compound	space group	system	functional	N(E_F) [states/eV per atom]
Si5Ge2CSn2	Imm2	at 1.5 GPa	PBEsol	0.126
HfNbNi2	P4/mmm	at 9 GPa	LDA	1.002